Simulation summary

PBE predicts that rock-salt ZrN (remark: without LO-TO splitting) has a top optical phonon of 478 cm⁻¹.
r²SCAN+D3(BJ) predicts that RuO4 in C2/c (-1.5% biaxial strain in the (100) plane) has a volume of 14.2 Å³ per atom.
MACE-MPA-0 (machine-learned potential) predicts that Ge3Si3N8 in Cc (+1.5% biaxial strain in the (001) plane) has a volume of 11.9 Å³ per atom.
PBEsol predicts that Ga3 Mo2 in P4/m has a density of 8.914 g/cm³, a mean distance to the nearest neighbour of 2.550 Å, a lattice constant a of 6.442 Å, a lattice constant c of 3.601 Å and a mean distance from the Mo site to its 12 nearest neighbours of 2.799 Å.
PBE+U predicts that Ni1 O5 Zr2 in Cmcm has a volume of 13.7 Å³ per atom.
LDA predicts that Co4 Fe2 Mn1 Ni5 in Pmmm (under uniaxial strain of +3.6% in the [001] direction, other dimensions fixed) has a net moment of 1.33 μB per atom.
PBEsol gives a two-dimensional crystal of ordered W0.5Mo0.5S2 (in-plane strain: -1.5%, biaxial) an energy relative to the unstrained cell of 7.786 meV/atom and a mean in-plane stress, positive in tension of -2.871 N/m.
PET-OMat-S (machine-learned potential) predicts that ordered SbGa0.75Al0.25N2 in P3m1 has an energy of formation of 0.01 eV per atom.
PBEsol gives ordered Mg0.5Cd0.5Te0.25Se0.75 in R3m (remark: without LO-TO splitting) a top optical phonon of 314 cm⁻¹.
PBEsol predicts that Ge2 N4 Si1 in Cc (+2.25% shear, axes [010] and [001]) has an energy relative to the unstrained cell of 1.624 meV/atom and a shear stress of 2.173 GPa.
PBEsol gives ScZrGa2 in Pmmm a volume of 18.1 Å³ per atom.
HSE06@PBE predicts that Mg6 S5 Te1 in P3m1 has a calculated smallest direct gap of 1.929 eV.